Calculated properties

Within r2SCAN+rVV10, adsorbed CHF3 on bare Cu(100) (molecularly adsorbed at 0.99 per nm²) (remark: this method missed its lab check) is found to have an E_slab+ads − E_slab − E_ads,free of -0.25 eV.
the reaction MoO2Br* → MoO2* + Br* on Mo/Si-terminated tetragonal MoSi2(110) was studied in harmonic transition-state theory on RPBE//rev-vdW-DF2 (remark: no saddle, and the path may rise further), where its decadic logarithm of the forward rate coefficient in s⁻¹ at 200 °C equals 10.4, its decadic logarithm of the forward rate coefficient in s⁻¹ at 300 °C equals 10.7, its decadic logarithm of the forward rate coefficient in s⁻¹ at 400 °C equals 10.9 and its common logarithm of the rate constant of the back reaction in s⁻¹ per site, at 300 °C and unit coverages equals 10.7.
rhenium in P63/mmc, #194 (fully relaxed (0001)[2-1-10] shear deformation) was studied in DFT-r2SCAN (remark: in r2SCAN the structure is unstable, or nearly so, even before it's strained), where its interatomic distance of the Re-Re neighbours stretched most by the load at 0% strain in shear equals 2.740 Å, its interatomic distance of the Re-Re neighbours stretched most by the load at 1.4% strain in shear equals 2.756 Å, its interatomic distance of the Re-Re neighbours stretched most by the load at 3.5% strain in shear equals 2.782 Å, its interatomic distance of the Re-Re neighbours stretched most by the load at 7% strain in shear equals 2.828 Å, its interatomic distance of the Re-Re neighbours stretched most by the load at 10.5% strain in shear equals 2.877 Å and its interatomic distance of the Re-Re neighbours stretched most by the load at 12.2% strain in shear equals 2.903 Å.
Within HSE06 on r2SCAN geometries, an In atom (bonded to 5 O; 3.41 Å from the defect) at interstitial H (charge -1; as H on metal; nearest metals Zn at 1.6 Å, Zn at 1.9 Å, In at 2.0 Å, Zn at 2.2 Å and In at 3.4 Å) in amorphous In-Ga-Zn oxide (In:Ga:Zn = 5:1:6) (remark: such values missed their lab check, which had only other elements; a learned potential made the glass; usually not the lowest form at this charge) is found to have a QCC C_Q for In-115 of 181 MHz.
Ni(tmeda)Cl2 adsorbed on Ni/Si-terminated NiSi(111) precovered with 3.9 I per nm² (1.54 nm² cell, tmeda: tetramethylethylenediamine) was studied in optB88-vdW//rev-vdW-DF2 (remark: the same calculation in rev-vdW-DF2 missed its lab check on clean surfaces; it may split as it lands; it binds differently on the clean surface), where its E_ads − E_ads(clean surface), positive if weaker equals 0.54 eV.
Within r2SCAN on HSE06 geometries, N on O's site next to interstitial Cu in α-Al2O3 in R-3c (charge +2, spin 1, about C1 symmetry, nucleus: N with 4 Al at 1.90 to 2.03 Å and 1 Cu at 1.94 Å, part of the defect, 1.94 Å from the atom with the most spin) is found to have a C_Q(¹⁴N) of 3.68 MHz and a Voronoi atomic spin population ρ of 0.387 electrons.
solid Ga(C5H7O3)3 (C5H7O3 has SMILES COC(=O)C=C(C)[O-]) (P-1 molecular solid, 2 f.u. in each primitive cell, hypothetical packing borrowed from the analogous aluminum compound) was studied in rev-vdW-DF2 (remark: this method missed its lab check on differences between like compounds; this functional's sublimation energies depend on the pseudopotentials), where its Δ_subH at 298 K equals 139.4 kJ mol⁻¹.
Within DFT-r2SCAN, the fluorine-aluminum pair (F_O–Al_Zr) in ordered Hf0.5Zr0.5O2 in Pc, #7 (ferroelectric orthorhombic phase with alternating (001) planes of Hf and Zr, q = -2, at the O site neighboring 2 Zr at 2.04–2.16 Å and 1 Hf at 2.13 Å) is found to have a Bader atomic charge at a single O site (distance to defect centre: 3.1 Å) of -1.31 e, a Bader atomic charge at a single Hf site (distance to defect centre: 3.2 Å) of 2.65 e, a Bader atomic charge at a single O site (distance to defect centre: 3.3 Å) of -1.34 e, a Bader atomic charge at a single O site (distance to defect centre: 3.4 Å) of -1.36 e, a Bader atomic charge at a single Hf site (distance to defect centre: 3.5 Å) of 2.42 e and a Bader atomic charge at a single Hf site (distance to defect centre: 3.6 Å) of 2.64 e.
Within harmonic transition-state theory on rev-vdW-DF2, the reaction (CH3)2NNH2* → N(CH3)2* + NH2* on Mo(110) precovered with 2.3 (Cp) per nm² (1.75 nm² cell) (remark: this method missed its lab check on clean surfaces' barriers; any barrier to entering the layer is left out; may be too fast, as any rise to the separated fragments isn't counted) is found to have a log10 of the reactive uptake coefficient at 300 °C, excluding site blocking by the layer of 0.0.
An O atom (bonded to 1 H at 0.96 Å, 1 Si at 1.69 Å and 1 Hf at 2.40 Å; bonded to the added H; 1.0 Å into the amorphous SiO2 from the interface) at an O vacancy with added 2 H (charge +4; 0.5 Å into the amorphous SiO2 from the interface) in a stack of monoclinic-phase (001) HfO2 on top of a-SiO2 was studied in PBEsol ΔSCF on HSE06 geometries (remark: atoms' shifts narrowly missed their lab check; one small model of the interface; atoms move off their sites; the passivant doesn't stay bonded at the defect), where its ΔE_B(O 1s) relative to the same atom in the defect-free system equals 4.10 eV, its O 1s initial-state shift referenced to the same atom without the defect equals 3.32 eV and its screening part of the defect-induced O 1s core-level shift (same atom, with vs. without the defect) equals 0.78 eV.
Within optB88-vdW on rev-vdW-DF2 geometries, an ordered monolayer of the thiol C7H8S (R-SH → RS* + H*, R = benzyl, H* on a surface anion) on bare wurtzite ZnO(10-10) (2.98 molecules per nm², 1 per cell) (remark: this kind of calculation missed its lab check; such changes were mostly too negative) is found to have a ΔΦ (vacuum level shift, no band bending) of -1.08 eV.
Within rev-vdW-DF2, the band of the symmetric Ru-O stretch of O bonded to In and three Ru (mixed with the O-In stretch of In bonded to two C and O; one mode per cell) at the reacting site after the step InMe3 → InMe2* + Me* on Ru(0001), with a quarter layer of O in hcp hollows (2×2) (1.0 nm² cell) (remark: the product may have lower forms) is found to have a mean length of the bonds involved in the stretch of 2.081 Å.
the surface reaction Rh(CH2CHCH2)(CO)2(ads) → Rh(CO)2(ads) + CH2CHCH2(ads) on CO-covered Rh(211) (7.5 CO per nm²) (slab area 1.07 × 10⁻¹⁴ cm² per cell) was studied in r2SCAN+rVV10//rev-vdW-DF2 (remark: the same calculation in rev-vdW-DF2 missed its lab check on clean surfaces' barriers; the layer rearranges into a higher form than its reference, and a lower one may exist; the slab's lower magnetic state isn't used), where its forward barrier E_a,fwd, referenced to the adsorbed reactant equals 0.78 eV and its saddle-point energy with respect to the gaseous reactant equals -2.52 eV.
Within HSE06//r2SCAN+rVV10, the reaction O(surface) + Br2(g) → 2 Br(surface) + 1/2 O2(g) on GeO2(110) (rutile, initially clean) following 1:2 O-to-Br exchange of 2.8 O/nm² (periodic surface cell, 1.07 nm² in area) (remark: not checked against measurements; sensitive to the slab's thickness) is found to have a mean ΔE_rxn from zero up to this coverage of 0.85 eV.
Within harmonic transition-state theory on r2SCAN+rVV10//rev-vdW-DF2, the reaction NiHCl* + H* → NiCl* + H2* on the Ni(111) surface (remark: the same calculation in rev-vdW-DF2 missed its lab check on barriers) is found to have a log10 of the site-normalized forward rate constant in s⁻¹ at unit coverages, 200 °C of 2.1, a log10 of the site-normalized forward rate constant in s⁻¹ at unit coverages, 300 °C of 4.2, a log10 of the site-normalized forward rate constant in s⁻¹ at unit coverages, 400 °C of 5.7 and a common logarithm of the rate constant of the back reaction in s⁻¹ per site, at 300 °C and unit coverages of 12.4.
Within r2SCAN with a full core hole, an O atom (neighbours Ga at 1.88 Å (which has 5 O), Ga at 1.96 Å (5 O), In at 2.19 Å (6 O), In at 2.33 Å (6 O)) in amorphous indium gallium oxide with an atomic In:Ga ratio of 1:5 (no defects, quench #4, broadening = 1 eV, energy calibrated to expt. ZnO peak) (remark: such values missed their lab check; a learned potential made the glass) is found to have an oxygen K-edge XAS onset (0.25 Mb cross-section threshold) of 532.72 eV, an absorption-weighted mean photon energy ⟨E⟩ at the O K edge from 528 to 548 eV of 538.89 eV, an energy of the 1st of 3 peaks in the oxygen K-edge X-ray absorption spectrum of 534.2 eV, an absorption peak position E_peak at the O K edge (peak 2 of 3) of 537.0 eV and a photon energy at the 3rd of 3 O K-edge absorption maxima of 539.3 eV.
Within rev-vdW-DF2, an ordered monolayer of the carboxylic acid C9H18O2 (R-COOH → RCOO* + H*, R = octyl, H* on a surface anion) on uncoated AlN(10-10) substrate (4.32 molecules per square nanometre, with 2 in the computational cell) (remark: not checked against measurements) is found to have an energy of reaction per attached molecule starting from the unfunctionalised substrate and the gas (negative if downhill) of -4.54 eV and a grafting energy per unit area from the vapour onto the ungrafted surface (negative = favourable) of -19.6 eV/nm².
the homogeneous gas-phase protolytic reaction between RuO(NH2)F3 and NH3 producing RuO(NH2)2F2 and HF was studied in r2SCAN-D4//ωB97X-D3(BJ) (remark: the same calculation in ωB97M-V missed its lab check on activation energies; the saddle lies below the separated products), where its activation enthalpy at 298 K relative to the separated reactants on the singlet surface equals -32.6 kJ mol⁻¹.
Within r2SCAN+rVV10, Ca and Sn co-doped wurtzite GaN (12.5% and 12.5% of cation sites, respectively) (zero external stress, single Ga36Ca6Sn6N48 SQS cell, lowest-lying free (unconstrained) switching path found, 48-f.u. cell) is found to have a volume per cation at the transition state of 25.26 Å3, a c/a (TS) of 1.607 and a calculated band gap E_g (at the transition state) of 0.88 eV.
the second intermediate formed when the Si–O bond of the SiO2 cluster model Si(OH)3–OSiH3 is cleaved by acid hydrolysis with H3O⁺ in water (4 further explicit waters, etchant at 1 mol/L, associative path; at this point: adduct) was studied in ωB97M-V/SMD//B3LYP-D4, where its Wiberg bond order (WBO) of the silicon–oxygen bond to the leaving group equals 0.44, its IAO partial charge of the central Si equals 1.89 e and its intrinsic atomic orbital (IAO) charge of the departing oxygen equals -0.85 e.
N on O's site in amorphous Ga-Zn oxide (Ga:Zn = 5:1) (mean over 4 sites with 2 Ga + 1 Zn around the replaced O) was studied in DFT-HSE06 (remark: a learned potential made the glass; not checked against measurements, and a related check on crystals missed; the RPA puts such levels lower in energy), where its (1-/1+) CTL below the CBM equals 1.59 eV.
Within RPBE//rev-vdW-DF2, Al(CH3CH(CH2)CH3)2(MeCp) adsorbed on Al-terminated D023-ZrAl3(110) (remark: the same calculation in rev-vdW-DF2 missed its lab check) is found to have a chemisorption or physisorption energy (negative if bound) of 0.52 eV and a formation energy (reference species: Al(s), CH4(g), H2(g)) of 14.15 eV.
Si–Si scission by NH2O⁻(aq) at SiH(OH)-Si in a Si(100) cluster model (edge site, H-terminated Si10 cage) (3 additional explicit H₂O, etchant at 1 mol L⁻¹, associative reaction path) was studied in ωB97M-V/C-PCM//B3LYP-D4 (remark: this method missed its lab check), where its Gibbs free energy change from the separated reactants to the product complex at 25 °C equals -87.5 kJ mol⁻¹.
Within HSE06 (relaxed in HSE06), hydrogen interstitial (H_i) in a-In-Ga-Zn-O with In:Ga:Zn = 3:1:1 (number of atoms: 168, sample index: 3, Fermi level: CBM, reference: ½H2) (remark: a learned potential made the glass; the activation energy is too high, to judge by measurements; corrected for the glass's own relaxation) is found to have a formation plus migration energy for long-range diffusion, from the lowest-energy site, charge state +1 of 0.05 eV.